SevenNet-0 (machine-learned potential) run on tetragonal CuHg₂GaTe₄ [I-42m, #121] finished: stiffness matrix element C44 = 16.38 GPa, ω_max(Γ) of the simulation cell = 173.1 cm-1, Poisson's ratio (Voigt–Reuss–Hill average) = 0.371, speed of sound (longitudinal, polycrystalline) = 2.879 km/s, transverse acoustic velocity vT in polycrystalline form = 1.304 km/s, ΘD (elastic) = 137.6 K